DFT results

| Crystal | Symmetry | Theory | Real part of the dielectric constant at a wavelength of 633 nm | Imaginary part of the dielectric constant at a wavelength of 633 nm |
|---|---|---|---|---|
| Cr1 Rh1 | Pmma | DFT (r2SCAN) | -7.1 | 29 |
| Mo2 Nb1 W3 | Imma | DFT (r2SCAN) | -1.6 | 26 |
| CaScZrPt2 | I-4m2 | DFT (r2SCAN) | 3.7 | 13 |
| Bi1 Rh2 Sn1 | P-6m2 | DFT (r2SCAN) | -5.1 | 14 |
| Ca2Ni4InGe3 | P-4m2 | DFT (r2SCAN) | -6.5 | 14 |
| Bi3S4 | C2/m | r²SCAN+rVV10 | 13 | 7.4 |
| Mg6RhIn | R-3m | DFT (r2SCAN) | -16 | 24 |
| Ni8ZnSi2 | C2/m | DFT (r2SCAN) | -8.1 | 16 |
| In4 Pd1 Rh2 | I4/mmm | DFT (r2SCAN) | 1.0 | 8.2 |
| CuAl2O4 spinel | - | DFT (r2SCAN) | 3.3 | 0.59 |
| Ru2 Sn7 Y3 | Cmmm | DFT (r2SCAN) | 1.8 | 19 |
| Nb2 Ni2 Rh1 | P4/mbm | DFT (r2SCAN) | 15 | 24 |